{"formula": "KYIn2I5Cl", "sg": "P1, no. 1", "xc": "DFT-r2SCAN", "ΔHf [eV/atom]": -1.43}
{"formula": "ordered Cd0.75Zn0.25S0.75Te0.25", "sg": "R3m, no. 160", "xc": "PET-OMAD-S (machine-learned potential)", "lowest Γ-point phonon frequency excluding acoustic modes (imaginary reported as negative) [1/cm]": 44.60}